Calculated properties

a-Ge₂₃Te₄₀Se₃₇ / DFT-r2SCAN (remark: a learned potential made the glass) / static dielectric constant 13.2
amorphous 94.2SiO₂-5.8La₂O₃ (mol%) / r2SCAN with HSE06's shift (remark: a learned potential made the glass) / index of refraction at 633 nm 1.546
amorphous 78.8SiO₂-13.9B₂O₃-7.3Al₂O₃ (mol%) / r2SCAN with HSE06's shift (remark: a learned potential made the glass) / calculated E_g (Tauc) 7.65 eV / index of refraction at 633 nm 1.485
amorphous 84.4SiO₂-15.6K₂O (mol%) / DFT-r2SCAN (remark: a learned potential made the glass) / static dielectric constant 5.15
a-As₄₀Ge₂₉Te₃₁ / r2SCAN with HSE06's shift (remark: a learned potential made the glass) / index of refraction at 1550 nm 4.507
a-Si₄₈N₅₂ (ρ = 2.834 g/cm³) / r2SCAN with HSE06's shift (remark: a learned potential made the glass; this method failed a lab check: refractive index) / index of refraction at 633 nm 2.359
a-Ge₃₅Te₄₀S₂₅ / DFT-r2SCAN (remark: a learned potential made the glass) / static dielectric constant 17.0
a-Sb₃₂Se₄₀Te₂₈ / r2SCAN+rVV10 (remark: a learned potential made the glass) / mass density ρ_m 5.476 g cm⁻³ / E 20.0 GPa / mean nearest-neighbour bond distance 2.719 angstrom / per-atom formation energy -0.0924 eV atom⁻¹
amorphous Sn39Ga32Zn29 oxide / DFT-r2SCAN (remark: a learned potential made the glass) / static dielectric constant 14.7
amorphous 42.9Ta₂O₅-57.1PbO (mol%) / r2SCAN+rVV10 (remark: a learned potential made the glass) / mass density ρ_m 7.994 g cm⁻³ / E 49.3 GPa / average cation CN 5.61 / mean nearest-neighbour bond distance 2.193 angstrom / per-atom formation energy -2.58 eV atom⁻¹
Mo₅₇Si₃₁W₁₂ metallic glass / DFT-r2SCAN (remark: a learned potential made the glass) / mass density ρ_m 9.474 g cm⁻³ / average number of nearest neighbors per atom 12.4 / mean nearest-neighbour bond distance 2.792 angstrom / per-atom formation energy -0.0284 eV atom⁻¹
amorphous 44.7Bi₂O₃-37.4ZrO₂-17.9Ta₂O₅ (mol%) / r2SCAN with HSE06's shift (remark: a learned potential made the glass) / calculated E_g (Tauc) 3.80 eV / index of refraction at 633 nm 2.269
amorphous 20.7Al₂O₃-35.9HfO₂-17.2Y₂O₃-26.2SrO (mol%) / DFT-r2SCAN (remark: a learned potential made the glass) / static dielectric constant 14.4
amorphous 64.8HfO₂-9.9Al₂O₃-19.8ZrO₂-5.5TiO₂ (mol%) / DFT-r2SCAN (remark: a learned potential made the glass) / static dielectric constant 19.2
amorphous 73.4HfO₂-26.6Sc₂O₃ (mol%) / r2SCAN with HSE06's shift (remark: a learned potential made the glass) / calculated E_g (Tauc) 5.38 eV / index of refraction at 633 nm 2.088
a-Si₁₃Sb₁₁Ge₅Te₇₁ / a learned potential / ρ_mass 5.167 g cm⁻³ / atom density 27.96 atoms/nm³ / average number of nearest neighbors per atom 2.659
amorphous Sb20Ge14S66 / r2SCAN with HSE06's shift (remark: a learned potential made the glass; this method failed a lab check: Tauc gap, between like materials) / calculated E_g (Tauc) 2.22 eV
amorphous 74HfO₂-18SiO₂-8MgO (mol%) / r2SCAN+rVV10 (remark: a learned potential made the glass) / mass density ρ_m 7.716 g cm⁻³ / E 129 GPa / average cation CN 5.76 / mean nearest-neighbour bond distance 2.041 angstrom / per-atom formation energy -3.52 eV atom⁻¹
amorphous 73.1HfO₂-14.3Al₂O₃-12.6TiO₂ (mol%) / DFT-r2SCAN (remark: a learned potential made the glass) / static dielectric constant 17.0
a-Zr₀.₈Mg₀.₁₂Sr₀.₀₈O₁.₆₄₃N₀.₁₀₅ / r2SCAN+rVV10 (remark: a learned potential made the glass) / mass density ρ_m 5.282 g cm⁻³ / E 131 GPa / average cation CN 6.33 / mean nearest-neighbour bond distance 2.175 angstrom / per-atom formation energy -3.44 eV atom⁻¹
a-Sb₃₄Ge₂₅Se₃₄Te₇ / DFT-r2SCAN (remark: a learned potential made the glass) / static dielectric constant 28.0
a-Si₀.₆₃Mg₀.₃₇O₀.₄₅₉N₀.₇₈₁ / r2SCAN with HSE06's shift (remark: a learned potential made the glass) / calculated E_g (Tauc) 4.61 eV / index of refraction at 633 nm 1.867
a-Sb₃₀Se₄₁S₂₉ / r2SCAN+rVV10 (remark: a learned potential made the glass) / mass density ρ_m 4.515 g cm⁻³ / E 19.0 GPa / mean nearest-neighbour bond distance 2.524 angstrom / per-atom formation energy -0.114 eV atom⁻¹
amorphous 60GeO₂-17.6Nb₂O₅-22.4SiO₂ (mol%) / r2SCAN+rVV10 (remark: a learned potential made the glass) / mass density ρ_m 3.568 g cm⁻³ / E 56.8 GPa / average cation CN 4.44 / mean nearest-neighbour bond distance 1.794 angstrom / per-atom formation energy -2.31 eV atom⁻¹